Simulation summary

| Crystal | Space group | Theory | Result |
|---|---|---|---|
| Ti2Cd | I4/mmm | r2SCAN meta-GGA | elastic stiffness constant C11 206 GPa; elastic stiffness constant C12 32.8 GPa; elastic stiffness constant C13 63.0 GPa; elastic stiffness constant C33 162 GPa; elastic stiffness constant C44 70.8 GPa; elastic stiffness constant C66 4.6 GPa |
| Ti3SnB | No. 221 | r2SCAN meta-GGA | density of states at the Fermi level with spin-orbit coupling 0.64 per eV per atom |
| NiOsF6 | R-3 | r2SCAN+U | calculated band-gap energy 0.69 eV |
| Ba2ZnUO6 | No. 225 | r2SCAN meta-GGA | bulk modulus B 122 GPa |